DFT results

When a C atom (bonded to 3 H and N; one of 4 alike) of intact adsorbed SiMe2(NMe2)2 on bare (-111) surface of monoclinic ZrO2 (coverage 0.75 per nm²) is calculated with PBEsol ΔSCF on r2SCAN+rVV10 geometries (remark: not checked against measurements), the C 1s core-level shift with respect to C bound to 3 H and N in gaseous bis(dimethylamino)dimethylsilane is -0.07 eV.

When a C atom (in C4H12GaN2; bonded to 3 H and N; C-N 1.47 Å; one of 2 alike) of the adsorbed product of the step O-H* + Ga(NMe2)3 → O-Ga(NMe2)2* + HNMe2 on hydroxylated wurtzite ZnO(0001) surface with 5.6 OH per nm² in bridge sites (coverage 0.92 per nm²) is calculated with PBEsol ΔSCF on r2SCAN+rVV10 geometries (remark: not checked against measurements; the slab has an unscreened polarization field; the product may have lower forms), the core-level C 1s binding-energy shift (relative to C bonded to 3 H and N in gaseous Ga(NMe2)3) is -2.26 eV.

When a C atom (in C5MoO5; bonded to O and Mo, and to 2 Co of the surface) of the adsorbed product of the step Mo(CO)6 → Mo(CO)5* + CO* on bare Co(0001) (coverage 1.19 per nm²) is calculated with PBEsol ΔSCF on r2SCAN+rVV10 geometries (remark: not checked against measurements; the product may have lower forms), the C 1s core-level shift (work function of the adsorbate-free surface added) with respect to C bound to O and Mo in gaseous molybdenum hexacarbonyl is -2.67 eV.

We ran HSE06 ΔSCF on r2SCAN+rVV10 geometries on a C atom (bonded to 3 H and N; one of 4 alike) of intact adsorbed Mo(NtBu)2(NMe2)2 on amorphous Al2O3 surface with OH at an areal density of 7.2 nm⁻² (coverage 0.45 per nm²) (remark: not checked against measurements; one small patch, and a learned potential made the glass; the surface is metastable, as it has a lower form; at best metastable, as a reacted form is lower; a bond of the surface opens) and found that its core-level C 1s binding-energy shift relative to C bonded to 3 H and N in gaseous Mo(NtBu)2(NMe2)2 is -0.05 eV.

We ran PBEsol ΔSCF on r2SCAN+rVV10 geometries on a C atom (in C2H6AlO; bonded to 3 H and C) of the adsorbed product of the step O-AlEt2* + H2O → O-AlEt(OH)* + C2H6 (earlier: AlEt3 monomer binds at O-H and loses Et as C2H6) on amorphous InGaZnO4 surface with OH at an areal density of 6.9 nm⁻² (coverage 0.86 per nm²) (remark: not checked against measurements; one small patch, and a learned potential made the glass; the surface is metastable, as it has a lower form; the product may have lower forms) and found that its carbon 1s core-electron binding energy shift (ΔCEBE) relative to the C site bonded to 3 H and one C in gaseous Al(C2H5)3 is -1.20 eV.

We ran PBEsol ΔSCF on r2SCAN+rVV10 geometries on a C atom (bonded to 3 H and Hf, and to Hf of the surface) of intact adsorbed HfCp2Me2 on surface-hydroxylated m-HfO2(-111) (2.3 OH_t and 2.3 OH_br per nm²) (coverage 0.76 per nm²) (remark: not checked against measurements) and found that its core-level C 1s binding-energy shift (relative to C bonded to 3 H and Hf in gaseous HfCp2Me2) is 0.08 eV.

When a C atom (in C4H10AlO; bonded to 3 H and Al) of the adsorbed product of the step Ge-H* + AlMe2(OiPr) → Ge-AlMe(OiPr)* + CH4 on Ge(100)-(2×1) with the dangling bond of every dimer atom saturated by one H (coverage 0.78 per nm²) is calculated with PBEsol ΔSCF on r2SCAN+rVV10 geometries (remark: not checked against measurements; the product may have lower forms), the C 1s core-electron binding energy shift (ΔCEBE) relative to C attached to 3 H and Al in an isolated (CH3)2AlOCH(CH3)2 molecule is -1.27 eV.

When a C atom (bonded to H, 2 C and Ru; one of 4 alike) of intact adsorbed (2,4-dimethylpentadienyl)(ethylcyclopentadienyl)ruthenium on clean W(110) (coverage 0.88 per nm²) is calculated with RPBE ΔSCF on r2SCAN+rVV10 geometries (remark: not checked against measurements; partly dissociated, with a bond stretched by over 18%; a charge-transfer final state, so the main line may lie higher), the core-level C 1s binding-energy shift (relative to C bonded to H, 2 C and Ru in gaseous Ru(EtCp)(dmpd), a mean over 4 such atoms, after adding the adsorbate-free surface's work function) is -0.65 eV.

We ran PBEsol ΔSCF on r2SCAN+rVV10 geometries on a C atom (in C10H29N5Ta; bonded to 3 H and N; C-N 1.46 Å; one of 7 alike) of reacted Ta(NMe2)5 (split into C8H23N4Ta (on N and Si), H (on N) and C2H6N (on Si)) on bare β-Si3N4(0001) (coverage 0.67 per nm²) (remark: not checked against measurements; the surface is metastable, as it has a lower form; other products may be lower) and found that its carbon 1s core-level binding-energy shift relative to C bonded to 3 H and N in gaseous Ta[N(CH3)2]5 is 0.85 eV.

We ran r2SCAN ΔSCF on r2SCAN+rVV10 geometries on a C atom (bonded to 3 H and C; one of 2 alike) of intact adsorbed Hf(MeCp)2Me(OMe) on O-precovered Ru(0001) (0.25 ML, hcp sites, 2×2) (coverage 0.57 per nm²) (remark: not checked against measurements; at best metastable, as a reacted form is lower) and found that its core-level C 1s binding-energy shift (relative to C bonded to 3 H and C in gaseous Hf(MeCp)2Me(OMe), after adding the adsorbate-free surface's work function) is -0.80 eV, its initial-state part of the C 1s shift (relative to C bonded to 3 H and C in gaseous Hf(MeCp)2Me(OMe), after adding the adsorbate-free surface's work function) is 1.60 eV and its final-state (screening) part of the C 1s shift (relative to C bonded to 3 H and C in gaseous Hf(MeCp)2Me(OMe), after adding the adsorbate-free surface's work function) is -2.40 eV.

We ran r2SCAN ΔSCF on r2SCAN+rVV10 geometries on a C atom (bonded to 3 H and N; one of 6 alike) of adsorbed HfCp(NMe2)3 (with a ligand detached from its metal) on bare AlN(10-10) (coverage 0.59 per nm²) (remark: not checked against measurements; partly dissociated, with a bond stretched by over 18%; at best metastable, as a reacted form is lower) and found that its carbon 1s binding energy relative to that of C bonded to 3 H and one N in cyclopentadienyl tris(dimethylamino)hafnium vapour is 0.06 eV, its initial-state component of the C 1s chemical shift with respect to C with one N and 3 H neighbours in cyclopentadienyl tris(dimethylamino)hafnium vapour is 1.00 eV and its C 1s final-state shift with respect to C bonded to 3 H and N in the free HfCp(NMe2)3 molecule is -0.94 eV.

When a C atom (in a molecule with no bond to the surface; bonded to N and 3 C; one of 2 alike) of intact adsorbed Mo(NtBu)2(NMe2)2 on (101) surface of α-cristobalite SiO2 with a single-silanol density of 4.9 nm⁻² (coverage 0.61 per nm²) is calculated with r2SCAN ΔSCF on r2SCAN+rVV10 geometries (remark: not checked against measurements), the core-level C 1s binding-energy shift (relative to C bonded to N and 3 C in gaseous Mo(NtBu)2(NMe2)2) is 0.54 eV, the initial-state part of the C 1s shift (relative to C bonded to N and 3 C in gaseous Mo(NtBu)2(NMe2)2) is 1.06 eV and the final-state (screening) part of the C 1s shift (relative to C bonded to N and 3 C in gaseous Mo(NtBu)2(NMe2)2) is -0.52 eV.

When a C atom (bonded to 1 C at 1.73 Å and 3 Si at 1.90 to 2.00 Å; bonded to the added C; 1.2 Å into the 4H-SiC from the interface) at C on Si's site (charge 0; 2.0 Å into the 4H-SiC from the interface) in a stack of SiO2 on 4H-SiC(1-100) is calculated with r2SCAN ΔSCF on HSE06 geometries (remark: atoms' shifts narrowly missed their lab check; one small model of the interface), the XPS binding-energy shift of C 1s from the same atom's defect-free value is 0.56 eV.

We ran RPBE ΔSCF on r2SCAN+rVV10 geometries on a C atom (bonded to 2 H and 2 C; one of 5 alike) of intact adsorbed (1,5-cyclooctadiene)(ethylcyclopentadienyl)iridium on clean Ir(111) (coverage 0.63 per nm²) (remark: not checked against measurements; partly dissociated, with a bond stretched by over 18%) and found that its core-level C 1s binding-energy shift (relative to C bonded to 2 H and 2 C in gaseous Ir(EtCp)(cod), a mean over 5 such atoms, after adding the adsorbate-free surface's work function) is -0.48 eV.

When a C atom (bonded to 3 H and C) of intact adsorbed EtSH on bare Si0.5Ge0.5(100), with buckled dimers (p(2×2)) (coverage 0.82 per nm²) is calculated with r2SCAN ΔSCF on r2SCAN+rVV10 geometries (remark: not checked against measurements; one random arrangement of the alloy), the C 1s core-level shift vs. C bonded to 3 H and C in gaseous EtSH is -0.48 eV, the initial-state part of the C 1s shift (relative to C bonded to 3 H and C in gaseous EtSH) is 1.15 eV and the final-state (screening) part of the C 1s shift (relative to C bonded to 3 H and C in gaseous EtSH) is -1.63 eV.

We ran r2SCAN ΔSCF on r2SCAN+rVV10 geometries on a C atom (bonded to 3 H and C; one of 2 alike) of intact adsorbed HNEt2 on bare Mo(110) (coverage 0.89 per nm²) (remark: not checked against measurements) and found that its core-level C 1s binding-energy shift (relative to C bonded to 3 H and C in gaseous HNEt2, after adding the adsorbate-free surface's work function) is -0.85 eV, its initial-state part of the C 1s shift (relative to C bonded to 3 H and C in gaseous HNEt2, after adding the adsorbate-free surface's work function) is 1.50 eV and its final-state (screening) part of the C 1s shift (relative to C bonded to 3 H and C in gaseous HNEt2, after adding the adsorbate-free surface's work function) is -2.35 eV.

When a C atom (in C3H9Si; bonded to 3 H and Si; one of 3 alike) of reacted SiMe3Cl (split into C3H9Si (on F) and Cl (on Ga)) on fluorinated β-Ga2O3(010) (terminal F 2.9 nm⁻², bridging F 8.7 nm⁻²) (coverage 0.73 per nm²) is calculated with HSE06 ΔSCF on r2SCAN+rVV10 geometries (remark: not checked against measurements; the surface is metastable, as it has a lower form; other products may be lower), the core-level shift (CLS) of C 1s relative to the C atom with 3 H and one Si as nearest neighbors in the free Me3SiCl molecule is -0.09 eV.

When a C atom (in C2H3O2, which has no bond to the surface; bonded to 3 H and C) of reacted acetic acid (split into C2H3O2 (with no bond to the surface) and H (on N)) on NH2/NH3-terminated GaN(0001) (3:1, one adsorbate on each top Ga atom) (coverage 0.95 per nm²) is calculated with HSE06 ΔSCF on r2SCAN+rVV10 geometries (remark: not checked against measurements; the slab has an unscreened polarization field; other products may be lower), the C 1s core-electron binding energy shift (ΔCEBE) relative to C bound to 3 H and C in an isolated AcOH molecule is -2.70 eV.

We ran r2SCAN ΔSCF on Si-site Al next to C-site P (AlSi–PC) in 4H-carborundum (4H polytype, charge 0, on the C site with 4 Si at 1.89 Å and the Si site with 4 C at 1.88 to 1.89 Å, atom: C with 3 Si at 1.85 Å and 1 Al at 1.94 Å, 1.9 Å from the defect) (remark: such values missed their lab check) and found that its C 1s binding energy shift with respect to the corresponding site in the pristine bulk is -0.68 eV, its C 1s binding energy minus its site-averaged value in the defect-free lattice is -0.70 eV, its initial-state contribution to the C 1s core-level shift relative to the same site in the perfect crystal is -0.69 eV and its ΔEB(C 1s) due to final-state effects (vs. the same site in the pristine host) is 0.01 eV.

When a C atom (in a molecule with no bond to the surface; bonded to 2 H, C and Ga; one of 3 alike) of intact adsorbed GaEt3 on clean Rh(111) (coverage 1.01 per nm²) is calculated with r2SCAN ΔSCF on r2SCAN+rVV10 geometries (remark: not checked against measurements; at best metastable, as a reacted form is lower; a charge-transfer final state, so the main line may lie higher), the core-level C 1s binding-energy shift (relative to C bonded to 2 H, C and Ga in gaseous GaEt3, after adding the adsorbate-free surface's work function) is -0.76 eV and the final-state (screening) part of the C 1s shift (relative to C bonded to 2 H, C and Ga in gaseous GaEt3, after adding the adsorbate-free surface's work function) is -2.55 eV.

When a C atom (in C9H21O3Ti; bonded to H, O and 2 C; one of 3 alike) of the adsorbed product of the step O-H* + Ti(OiPr)4 → O-Ti(OiPr)3* + iPrOH on hydroxylated bixbyite In2O3(111), with 3.4 bridging OH per nm² (coverage 0.56 per nm²) is calculated with HSE06 ΔSCF on r2SCAN+rVV10 geometries (remark: not checked against measurements; the product may have lower forms), the core-level C 1s binding-energy shift (relative to C bonded to H, O and 2 C in gaseous Ti(OiPr)4) is -0.92 eV.

When a C atom (bonded to 3 H and C) of intact adsorbed MeCHO on amorphous Si2N2O terminated with 1.7 NH2, 3.4 OH and 3.4 NH per nm² (coverage 0.85 per nm²) is calculated with PBEsol ΔSCF on r2SCAN+rVV10 geometries (remark: not checked against measurements; one small patch, and a learned potential made the glass; the surface is metastable, as it has a lower form; at best metastable, as a reacted form is lower), the core-level C 1s binding-energy shift (relative to C bonded to 3 H and C in gaseous MeCHO) is -1.35 eV.

We ran PBEsol ΔSCF on r2SCAN+rVV10 geometries on a C atom (in C5H7CuO2; bonded to 3 H and C; one of 2 alike) of the adsorbed product of the step Si-H* + Cu(acac)2 → Si-Cu(acac)* + Hacac on Si(100)-(2×1) with the dangling bond of every dimer atom saturated by one H (coverage 0.85 per nm²) (remark: not checked against measurements; the product may have lower forms) and found that its C 1s CLS relative to C coordinated to 4 H in an isolated CH4 molecule is -1.19 eV.

When a C atom (bonded to 2 F and C, and to Al of the surface; one of 2 alike) of intact adsorbed hexafluorobutadiene on bare Al(111) (coverage 0.91 per nm²) is calculated with PBEsol ΔSCF on r2SCAN+rVV10 geometries (remark: not checked against measurements; at best metastable, as a reacted form is lower), the C 1s binding energy shift with respect to C bound to 2 F and another C in gaseous C4F6 (adsorbate-free surface's work function added) is -4.11 eV.